Crystal  Space group  Case  Theory  Lattice constant a [Å]  Lattice constant b [Å]  Lattice constant c [Å]  Mean distance from the doped site to its 6 nearest neighbours [Å]  Change in volume per atom [%]
Ti$_{3}$Nb$_{2}$CN$_{4}$  #8  Ta-on-Nb substitution (Ta$_{Nb}$) (next to 2 C and 4 N), doped with 25% tantalum  r2SCAN  10.16  3.055  7.524  2.173  -0.090